DFT results

We ran LDA on Rb2PdCl2FBr (Amm2) (remark: doubtful: it includes the strain energy of another functional's geometry) and found that its mixing energy relative to Rb2PdF3Br and Rb2PdCl3Br in the Amm2 structure is 9.069 meV/atom.